Computed values

According to r²SCAN, La5Pd5Cu2 (space group C2/m) has a ρ of 7.97 g/cc, an E_hull (compound itself excluded from the hull) of 41 meV per atom, a cohesion energy of 4.67 eV/atom and a DOS at EF of 0.61 per eV per atom.

According to r²SCAN, HgTeO₄ (space group C2/c, monoclinic) has a ρ of 7.27 g/cc, an E_hull (compound itself excluded from the hull) of 26 meV per atom and a cohesion energy of 3.15 eV/atom.

At the r²SCAN level, NaGaP (space group C2/m, monoclinic) shows a ρ of 3.22 g/cc, an E_hull (compound itself excluded from the hull) of -15 meV per atom and a cohesion energy of 2.94 eV/atom.

At the r²SCAN level, Ba₂Ta₂O₇ (space group Cmcm, orthorhombic) shows a ρ of 7.64 g/cc, an E_hull (compound itself excluded from the hull) of 14 meV per atom and a cohesion energy of 6.89 eV/atom.

At the r²SCAN level, Sc₃SiSe₂ (space group C2/m, monoclinic) shows a ρ of 4.32 g/cc, an E_hull (compound itself excluded from the hull) of -3 meV per atom, a cohesion energy of 5.17 eV/atom and a DOS at EF of 0.33 per eV per atom.

According to r²SCAN, Suzuki-type Li₆MgBr₈ (space group Fm3̄m, cubic) has a ρ of 3.54 g/cc, an E_hull (compound itself excluded from the hull) of 4 meV per atom and a cohesion energy of 3.19 eV/atom.

At the r²SCAN level, CuCdAlS₃ (space group C222₁, orthorhombic) shows a ρ of 4.04 g/cc, an E_hull (compound itself excluded from the hull) of 21 meV per atom and a cohesion energy of 3.80 eV/atom.

At the r2SCAN+rVV10 level, La₇In₃N₂ (space group Cmmm, orthorhombic) shows a ρ of 6.84 g/cc, an E_hull (compound itself excluded from the hull) of 39 meV per atom, a cohesion energy of 4.89 eV/atom and a DOS at EF of 0.68 per eV per atom.